Formula & System & Theory & Remark & ΔE$_{seg}$,FS from substitutional bulk Mo, minimum-energy site on either fracture surface, negative if bound [eV] \\
\hline
Ni solute atom at the Σ9 (114) symmetric tilt grain boundary about the [1$\bar{1}$0] axis in body-centred cubic Mo & 1 solute atom per 0.84 nm² & r2SCAN meta-GGA & not checked against measurements & -1.52 \\